DFT results

bare p(2x2) Si(100) slab with buckled Si–Si dimers, band of the N-C stretch of CH3 bonded to N (mixed with the rock of CH3 bonded to N; N-C stretch of CH2 bonded to C and N; the higher in wavenumber of 2 such; one mode per cell) at the reacting site after the step Hf(NEtMe)4 → Hf(NEtMe)3* + NEtMe*, 1.2 nm² cell / PBEsol (remark: the product may have lower forms) / vibrational frequency in the harmonic approximation 1154 1/cm
AlN(10-10) with all Al on-top sites singly occupied by NH2 and all N on-top sites by H, band of the antisymmetric N-H stretch of weakly hydrogen-bonded NH2 bonded to Al (one mode per cell) at the reacting site after the step N-H* + Hf(NMe2)4 → N-Hf(NMe2)3* + HNMe2, 0.9 nm² cell / r²SCAN+rVV10 (remark: noisy force constants; the product may have lower forms) / vibrational frequency in the harmonic approximation 3561 1/cm / harmonic band position after H → D exchange 2619 1/cm
alpha-quartz SiO2 in P3_221, B_i center, charge +1, C1 symmetry, local vibrational mode: the highest of 3 / HSE06 at r²SCAN's lattice (remark: its lab check passed, but had no case like this; the structure may be metastable in r2SCAN) / vibrational frequency in the harmonic approximation 1620 1/cm
β-Si3N4(0001) with 6.0 NH2 and 6.0 NH per nm², band of the C-C stretch of CH bonded to two C and Hf (the higher in wavenumber of 2 such; 2 modes per cell) at the reacting site after the step N-H* + HfCp(NMe2)3 → N-Hf(C5H5)(NMe2)2* + HNMe2, 1.5 nm² cell / PBEsol (remark: such values missed their lab check in r2SCAN+rVV10; the product may have lower forms) / intensity-weighted harmonic frequency ΣI_iω_i/ΣI_i 1377 1/cm
InGaZnO4 in P2/m, Zn_Ga–H_i complex, Ga and Zn ordered in rows, charge 0, Cs symmetry, local vibrational mode: the highest of 3, mainly a stretch of O-H / HSE06 at r²SCAN's lattice (remark: rough, as the stretch pulls hard on its neighbours) / vibrational frequency in the harmonic approximation 3648 1/cm
gaseous ZnH2, name: zinc dihydride / ωB97X-D3(BJ) / harmonic vibrational frequency of mode 1 of 4 (ascending order) 656 1/cm / harmonic vibrational frequency of mode 2 of 4 (ascending order) 656 1/cm / harmonic vibrational frequency of mode 3 of 4 (ascending order) 1921 1/cm / harmonic vibrational frequency of mode 4 of 4 (ascending order) 1934 1/cm
(-111) facet of monoclinic HfO2 hydroxylated to 2.3 terminal and 2.3 bridging OH sites per nm², band of the bend of OH bonded to two Hf (the 3rd highest in wavenumber of 3 such; one mode per cell) at the reacting site after the step O-H* + MoO2Cl2 → O-MoO2Cl* + HCl, 1.3 nm² cell / rev-vdW-DF2 (remark: such values missed their lab check in r2SCAN+rVV10; the product may have lower forms) / vibrational frequency in the harmonic approximation 592 1/cm
gaseous SiOI, name: iodooxosilicon / ωB97X-D3(BJ) / harmonic vibrational frequency of mode 1 of 3 (ascending order) 180 1/cm / harmonic vibrational frequency of mode 2 of 3 (ascending order) 348 1/cm / harmonic vibrational frequency of mode 3 of 3 (ascending order) 1224 1/cm
2H-WSe2, P_Se–V_Se complex, 2H polytype, at the measured lattice, charge 0, C3v symmetry, local vibrational mode: the 2nd highest of 2, 2-fold degenerate / HSE06 / vibrational frequency in the harmonic approximation 396 1/cm
4H-SiC in P63mc, interstitial C, 4H polytype, charge -2, C1 symmetry, local vibrational mode: the highest of 2, an asymmetric C-C-Si stretch / r2SCAN / vibrational frequency in the harmonic approximation 1348 1/cm / vibrational frequency in the harmonic approximation with the defect's C labelled as ¹³C rather than ¹²C 1314 1/cm / ω_harm (¹²C → ¹³C at one C 1.47 Å from defect C) 1334 1/cm
ordered Hf0.5Zr0.5O2 in Pc, H_i–O_i complex, polar orthorhombic phase, Hf and Zr in alternate (001) planes, charge +1, at a 3-fold site of O, C1 symmetry, local vibrational mode: the 3rd highest of 4, a bend or wag of H across its bond to O / r2SCAN / vibrational frequency in the harmonic approximation 948 1/cm / ω_harm (¹⁶O→¹⁸O, one O at 0.97 Å from defect H) 945 1/cm
H-terminated Ge(100)-(2×1) (one H per dimer atom), band of the antisymmetric N-C stretch of CH3 bonded to N (mixed with the skeletal bend at Ge bonded to three Ge and N; rock of CH3 bonded to N; one mode per cell) at the reacting site after the step Ge-H* + SiMe3(NMe2) → Ge-NMe2* + SiHMe3, 1.3 nm² cell / PBEsol (remark: the product may have lower forms) / vibrational frequency in the harmonic approximation 1187 1/cm